At the binary-encounter-Bethe (BEB) theory on Hartree-Fock orbitals with an ωB97M-V threshold level, gaseous PH2(OMe) (name: methoxyphosphine) (remark: not checked against measurements) shows a total electron-impact ionization cross section at 12 eV of 0.343 Å², a total electron-impact ionization cross section at 15 eV of 1.11 Å², a total electron-impact ionization cross section at 20 eV of 2.77 Å², a total electron-impact ionization cross section at 30 eV of 5.41 Å², a total electron-impact ionization cross section at 50 eV of 7.63 Å² and a total electron-impact ionization cross section at 70 eV of 8.13 Å².

According to r2SCAN+rVV10, single Mn atom on freestanding 1H-WSe2 monolayer with two adjacent Se column vacancies (four Se atoms missing) (at the site where it adsorbs) (remark: this method missed its lab check) has a magnitude of z relative to the sheet midplane of 1.83 Å.

According to DFT-PBEsol, LuSi (Cmcm) (remark: not checked against measurements) has a total Fermi surface area, summed over both spins of 19.7 Å⁻², a ⟨vF⟩ of 5.51 ×10⁵ m/s and a Fermi-level DOS per atom of 0.451 states/(eV atom).

According to HSE06 ΔSCF on r2SCAN geometries, the C–C complex (C_{O}–C_{O}) in monoclinic HfO2 (charge +2, on the O site with 3 Hf at 2.04 to 2.14 Å, atom: C with 1 C at 1.25 Å and 3 Hf at 2.35 to 2.69 Å, part of the defect) (remark: such values missed their lab check) has a C 1s core-level shift with respect to the carbon interstitial in the +4 charge state of -7.91 eV.

According to LC-ωPBE-D3(BJ)/SMD//B3LYP-D4, the aqueous-phase reaction between H2O and SiCl(OSiH3)3 forming SiH3(OH) and SiCl(OH)(OSiH3)2 (1 mol dm⁻³ in pure water, undissociated forms, no explicit solvent) (remark: checked against only a few measurements) has a Gibbs free energy change for the reaction at 25 °C of 10.5 kJ/mol.

At the RPBE + transition-state theory with r2SCAN vibrations level, Os2Al3 (I4/mmm) (off-stoichiometric, +0.2 at.% Os) (remark: the same calculation in r2SCAN missed its lab check on diffusion in compounds; uses lower magnetic states in which it wasn't relaxed; a lower path may exist) shows an Ea(Al, ⊥ c, 300 °C) for net transport, non-tracer of 2.52 eV, a common logarithm of the basal-plane net-transport diffusivity (not the tracer value) of aluminum in cm²/s at 100 °C of -36.0, a common logarithm of the basal-plane net-transport diffusivity (not the tracer value) of aluminum in cm²/s at 300 °C of -24.2 and a common logarithm of the basal-plane net-transport diffusivity (not the tracer value) of aluminum in cm²/s at 400 °C of -20.9.

At the harmonic transition-state theory on rev-vdW-DF2 level, the reaction Ru(tmm)(CO)3* → Ru(tmm)(CO)2* + CO* on Ru/Si-terminated CsCl-type RuSi(110) (tmm: trimethylenemethane) (remark: this method missed its lab check on barriers; the saddle is mainly another motion than the bond's breaking) shows a log10 of the forward rate constant in s⁻¹ at 200 °C of 3.3, a log10 of the forward rate constant in s⁻¹ at 300 °C of 4.7, a log10 of the forward rate constant in s⁻¹ at 400 °C of 5.7, a log10 of the backward rate constant in site⁻¹ s⁻¹ at 300 °C and unit coverages of -14.9 and a log10 of the reaction probability per gas-surface collision at 300 °C of -8.1.

According to PBEsol + non-self-consistent spin-orbit coupling on rescaled r2SCAN geometries, a free-standing [110] NW (diameter 0.73 nm) of Au (Fm-3m) (7 atoms per period) has a Fermi-level DOS per atom of 0.372 states/(eV atom).

According to ωB97X-D3(BJ), the reactant complex of the gas-phase abstraction Ni(tmeda)Cl2 + H → Ni(CH3N(CH2)CH2CH2N(CH3)CH3)Cl2 + H2 (doublet; tmeda: tetramethylethylenediamine) has a carbon–hydrogen distance for the bond that the reaction cleaves of 1.10 Å, a Mayer bond order (MBO) of the C–H bond cleaved during the reaction of 0.95, an interatomic distance for the H-H bond made in the reaction of 2.66 Å and a Mayer bond index for the H-H bond formed by the reaction of 0.00.

According to r2SCAN+rVV10//rev-vdW-DF2, the reaction CH3CH2CH2CH* → CH3CH2CH2C* + H* on Co(0001) (remark: not checked against measurements) has a ΔE of reaction with adsorbates at infinite separation of -0.47 eV.

According to detailed balance with unit sticking on r2SCAN+rVV10//rev-vdW-DF2, CH3NCH2/NiSi(111) with mixed Ni/Si termination (remark: the same calculation in rev-vdW-DF2 missed its lab check on binding energies) has a log10 of the thermal desorption rate constant k_des in s⁻¹ at 200 °C of -10.1, a log10 of the thermal desorption rate constant k_des in s⁻¹ at 300 °C of -5.2 and a log10 of the thermal desorption rate constant k_des in s⁻¹ at 400 °C of -1.7.

According to CCSD(T)//ωB97X-D3(BJ), neutral loss of OH on electron ionization of gaseous InCl(OH)2 (products: InCl(OH)⁺ + OH + 2 e⁻) (remark: not checked against measurements) has a thermochemical threshold at 0 K of 11.51 eV.

At the LAK ΔSCF on r2SCAN geometries level, an O atom (neighbours Ga at 1.84 Å (which has 3 O), Ga at 1.85 Å (4 O), In at 2.32 Å (5 O); 2.38 Å from the defect) at an O vacancy holding one H (charge -1; as H on metal; the missing O was bonded to 1 In, 1 Ga and 2 Zn; nearest metals In at 1.8 Å, Zn at 2.0 Å, Zn at 2.3 Å, Ga at 2.7 Å and Ga at 3.5 Å) in amorphous In-Ga-Zn oxide (In:Ga:Zn = 2:1:1) (remark: not checked against measurements; a learned potential made the glass; it may ionize in a larger cell; metals trap two of the electrons, and in HSE06 such forms are almost never as stable as charge +1; without the cell's charged background, about 0.2 eV higher per unit of positive charge) shows an EB(O 1s) − ⟨EB(O 1s, defect-free film)⟩ of -0.15 eV.

According to DFT-PBEsol, non-polar orthorhombic (Pbcn) HfO2 with N on 3.12% of the anion sites and compensating vacancies on 1.56% of the O sites (stress-free, Hf32O61N2 cell) (remark: not checked against measurements) has a theoretical E_gap (counting any defect levels) of 3.29 eV.

At the DD-r2SCAN level, a S dopant on a C site (S_{C}) in 4H-SiC (P6_3mc) (C_h site, net magnetic moment 1 μB when the charge is +1 and 0 μB when it is 0) shows a donor level (+/0) above Ev of 2.96 eV and a donor level (+/0) below Ec of 0.55 eV. Measurements on SiC (4H, P63mc) find a defect level below the conduction band of 275 meV (for S, donor, hexagonal site (assignment uncertain), Hall effect).

At the ωB97M-V/C-PCM//B3LYP-D4 level, In-Sb bond oxidation in an aqueous medium with H2O2 as the oxidizing agent (InSb represented by an In(OH)2(H2O)-SbH2 cluster) (+3 explicit H₂O, c(etchant) = 1 mol/L, stepwise oxidation, alternative to the most favorable path found) (remark: this method missed its lab check; probably too high, as this functional overestimates saddles with a long O-O bond; the metal has fewer neighbors than in many solids, so may react far more easily than its film; the metal may hold too few waters; ωB97M-V's barriers on metals are below measured ones) shows a Δ‡G at 25 °C (greatest increase from the reactants or any preceding local minimum) of 135.5 kJ/mol.

According to ωB97M-V/SMD//B3LYP-D4, the third intermediate in the aqueous cleavage of the Si-N bond of Si(NH2)2(OH)-NHSiH3 (a cluster model of silicon nitride) by HCl (3 further explicit waters, etchant at 1 mol/L, its parts already together, associative path; at this point: adduct) has a Wiberg bond index of the Si–N bond to the leaving group of 0.41, a central Si atomic charge (IAO) of 1.67 e, an IAO atomic charge on the departing N atom of -0.92 e and a Si-Cl WBO (newly formed bond) of 0.44.

At the HSE06 on r2SCAN geometries level, an In atom (with a share of the trapped electrons; neighbours O at 2.05, 2.10 and 2.15 Å; nearest metal In at 2.81 Å; 3.07 Å from the defect) at interstitial H (charge -1; as a hydroxyl; nearest metals In at 2.6 Å, In at 2.6 Å, Ga at 2.7 Å, Zn at 2.8 Å and In at 3.1 Å) in amorphous In-Ga-Zn oxide (In:Ga:Zn = 3:1:2) (remark: such values missed their lab check, which had only other elements; a learned potential made the glass; it may ionize in a larger cell; metals trap two of the electrons, and in HSE06 such forms are almost never as stable as charge +1) shows a C_Q(¹¹⁵In) of 243 MHz and an EFG tensor asymmetry of 0.82.

At the rev-vdW-DF2 level, SiH2OC(CH3)(CHC(CH3)(O))* on Ru(10-15) (remark: some starts fell apart, so it may be short-lived) shows a net charge of the adsorbed species by Bader analysis of -0.54 e, a Δφ on adsorption at 1.35 nm² per adsorbate of -0.25 eV and a highest harmonic vibrational frequency of the adsorbate of 3014 cm⁻¹.

At the LAK on r2SCAN geometries level, P63mc 4H-SiC with 2.78% P occupancy of the Si sublattice (1.3×10²¹ cm⁻³) (r2SCAN cell dimensions of the dopant-free crystal, periodic neutral dopants, k site 4-fold coordinated by C, local point group 3m, spin-orbit effects excluded) (remark: the same calculation in HSE06 missed its lab check; another form is close in energy, and other methods may prefer it; the Fermi level is uncertain) shows a height of the Fermi level above the valence band top of 3.324 eV.

According to CCSD(T)//ωB97X-D3(BJ), dissociative electron attachment to gas-phase BCl2 yielding Cl⁻ and BCl (remark: not checked against measurements) has a thermochemical threshold at 0 K of -0.23 eV.

According to r2SCAN+rVV10, the reaction O-AlEt2* + H2O → O-AlEt(OH)* + C2H6 (co-reactant's ligand exchange; following O-H* + AlEt3 → O-AlEt2* + C2H6; the grafted Al is bonded to one O and one OH of the surface) on amorphous InGaZnO4 with 6.9 OH/nm² (surface cell area 1.16 nm²) (remark: one patch of a glass that a learned potential made; the reference surface relaxed to a lower form) has a ΔE_ZPE of the intrinsic activation barrier (adsorbed state → TS) of -0.09 eV, a difference in zero-point energy between the transition state and the separated reactants of 0.03 eV, a zero-point energy correction to the adsorption energy before reaction of 0.12 eV and a ZPE contribution to the overall reaction energy, with reactants and products both at infinite separation of 0.10 eV.

At the DFT-HSE06 level, vacant O site near the boundary between non-crystalline ZrO2 and non-crystalline Al2O3 (0.5 Å from interface 2 in a-Al2O3, coordinated by 2 Al and 1 Zr) (remark: one site in one model) shows a net spin moment, q = +1 of 1 μ_B, a shortest distance between neighbouring atoms across the vacancy, Al-Zr, charge state +1 of 3.20 Å and a highest Hirshfeld atomic spin density, on Zr, q = +1 of 0.38 μ_B.

At the HSE06-D3(BJ)//r2SCAN+rVV10 with a CCSD(T) cluster correction level, the reaction O-SiH2(NEt2)* + H → O-SiH2(NEtCHMe)* + H2 (hydrogen abstraction by a radical; following O-H* + SiH2(NEt2)2 → O-SiH2(NEt2)* + HNEt2; the grafted Si is bonded to one O of the surface) on OH-terminated α-cristobalite SiO2(101) with 4.9 OH nm⁻² as single silanols (1.63 nm² surface cell) (remark: not checked against measurements) shows a reaction energy with reactants and products at infinite separation of -0.37 eV, a reaction energy ΔE from non-interacting reactants to adsorbed products, desorption not included of -0.41 eV and an energy cost of releasing the product molecule from the surface into the gas phase of 0.04 eV.

At the optB88-vdW//rev-vdW-DF2 level, CH2C(a) → CHC(a) + H(a) on NiAl(110)-Al/Ni (remark: not checked against measurements) shows a ΔE of reaction with adsorbates at infinite separation of 0.21 eV.

At the DFT (LDA) level, a perovskite cell of 8 SrTiO3 units with 4 of its strontium atoms replaced by barium (one quasi-random cell, (001) film at +3% biaxial strain, space group Ama2, pseudocubic axes a ≤ b) (remark: not checked against measurements; for one orientation of the dopants) shows a length of lattice vector a of 4.018 Å, a b-axis lattice constant of 4.018 Å, a lattice constant c of 3.820 Å, a V/f.u. of 61.67 Å³ and a mean metal–anion–metal bridging angle between octahedra of 170.6 degrees.

According to transition-state theory on optB88-vdW//r2SCAN+rVV10, the reaction [C5H7O2]* + HfCpCl3 → Cl* + [C5H7O2]Hf(C5H5)Cl2 (HfCpCl3 = trichloro(cyclopentadienyl)hafnium) at a full inhibitor layer of acetylacetone (enol) (bound by Hacac + NH2* → C5H7O2* + NH3; 3.4 per nm²) on NH2/NH-terminated amorphous Si3N4 (4.3 NH2/nm², 4.3 NH/nm²) (1.16 nm² slab cell, gas phase at 10 Pa) (remark: not checked against measurements; from a constrained structure, not a true saddle; its edge-sharing tetrahedra may be unusually reactive; one patch of a glass that a learned potential made; the slab has a lower form; with estimated vibrations) has an Arrhenius parameter Ea for the rate constant from the adsorbed state at 250 °C of 4.43 eV, a lg(k/s⁻¹) for the reaction starting from the adsorbed state, 250 °C of -29.6 and a log10 of the probability of reaction per gas-surface collision at 250 °C of -38.7.

At the PBE0-D3(BJ) level, gaseous TaCl4(NC4H8) (NC4H8: pyrrolidino) shows a r_min(Ta–Cl), centre to ligand of 2.303 Å, a longest Ta-Cl bond length, centre to ligand of 2.336 Å, a central-atom-to-ligand Ta-N distance of 1.900 Å, an IAO atomic charge at the Ta center of 1.36 e and a Q_Bader of the central Ta of 2.61 e.

According to r2SCAN-D4//PBE0-D3(BJ), the gas-phase reaction ScCp2(SiMe3) → ScCp2 + SiMe3 (remark: not checked against measurements) has a bond dissociation energy at 298 K (as an enthalpy) of 203.1 kJ/mol.

According to DFT-r2SCAN, the B–Mg complex (B_{Ga}–Mg_{Ga}) in hexagonal GaN (charge -1, C1 symmetry, local vibrational mode: the 2nd highest of 8) (remark: may lie within the host's longitudinal optical band) has a Δω_harm (¹¹B→¹⁰B at defect B) of 11.2 cm⁻¹.

At the ωB97M-V//r2SCAN+rVV10 level, acetylacetone (enol) adsorbed on hydroxylated anatase TiO2(001), with 4.7 terminal OH per nm² (molecular adsorption, coverage 0.78 nm⁻²) (remark: not checked against measurements; the real surface's reconstruction is left out) shows a binding energy to the surface (negative if bound) of -1.08 eV.

According to DD-PBE0, hydrogen interstitial (H_i) in amorphous In-Ga oxide with In:Ga = 1:2 (model 3 (180 atoms/cell)) (remark: a learned potential made the glass; the activation energy is too high, to judge by measurements) has a long-range migration enthalpy Em from the ground-state site, q = +1 of 1.17 eV.